DFT results

Within DFT-r2SCAN, RhPdSn (Pnma) is found to have a shear elastic modulus of 43 GPa and a Young's modulus of 119 GPa.

Within DFT-r2SCAN, the (111) surface plane of AgBi3O6 (P2/m) (remark: perhaps lowered by a distortion) is found to have a surface energy per unit area of 0.4 J/m2.

Within DFT-r2SCAN, CdIn3AsTe4 (P1) is found to have a bulk modulus K of 29 GPa.

AuCrO4 (P-1) was studied in Boltzmann equation in r2SCAN+U (remark: without scattering by spins), where its r2SCAN+U Boltzmann-transport phonon thermal conductivity anisotropy factor (highest/lowest direction) at room temperature equals 2.47, its lattice thermal conductivity along the least conductive direction at room temperature (BTE, r2SCAN+U) equals 6.10 W/m·K, its κl,avg (300 K, phonon BTE, r2SCAN+U) equals 11.37 W/m·K and its average κ_lat (r2SCAN+U, 300 K, grain size 50 nm) equals 5.2 W/m·K.

Y2Se2S (Immm) was studied in strained cells' levels (r2SCAN, without spin-orbit coupling), where its hole deformation potential Ξh equals 2.5 eV.

CaVO2 (R-3m) was studied in r2SCAN, with HSE06's ε∞, where its εs equals 10.

Within r2SCAN+U, Li4CoF7 (P1) (remark: the magnetic order is undecided) is found to have a magnetic moment per atom of 0.0 μB/atom.

Within PBEsol, with HSE06's band energies, stannite CuZn2GaSe4 (I-42m) is found to have an acoustic-mode share of the resistance to electron transport, to the nearest 5 percent of 0.00 %, an electron transport lifetime τtr of 95 fs, a best-axis electron mobility from a full-matrix-element calculation of 1300 cm²/(V s), an absolute value of the Seebeck coefficient S at n = 10¹⁸ cm⁻³ (n-type, same model) of 210 uV/K, a HSE06 electron DOS effective mass of 0.13 m₀ and an acoustic-phonon contribution to the hole resistivity, to the nearest 5% of 5 %.

Within DFT-r2SCAN, ScNi4As2 (P42/mnm) is found to have a formation energy per atom of -0.6 eV/atom.

Hg3SbI2Cl (Pm) was studied in r2SCAN+rVV10, where its calculated band gap Eg equals 0.7 eV.

Within DFT-HSE06, Cu2GeTe2Se (Cc) (temperature: 300) is found to have a four-phonon contribution to the total scattering rate of heat-carrying phonons at room temperature (HSE06) of 11.3 % and a phonon mean free path at 50% cumulative lattice thermal conductivity at room temperature (BTE, HSE06) of 115.5 nm.

Within DFT-r2SCAN, CaMg2F6 (P-31m) is found to have a shear elastic modulus of 40 GPa and a Young's modulus of 103 GPa.

Within an independent-particle absorption spectrum (r2SCAN, shifted to HSE06's gap), Sr3Sc2Ge3O12 garnet is found to have a calculated optical absorption edge minus bandgap of 0.18 eV, a refractive-index anisotropy at 589 nm of 0.000 and a refractive index at 589 nm of 1.84.

Within DFT-r2SCAN, B-tantala (NM calculation) is found to have a formation energy per atom of -3.1 eV/atom. In experiments on Ta2O5 (phase not stated), the formation enthalpy is -488.8 kcal/mol, or -3.028 eV/atom (298 K, combustion calorimetry).

Within DFT-r2SCAN, Hf3Ti2Al3 (P63/mcm) is found to have a V/N of 19 Å3/atom.

KBiCu2S3 (P-1) was studied in DFT-r2SCAN, where its shear elastic modulus equals 16 GPa and its Young's modulus equals 41 GPa.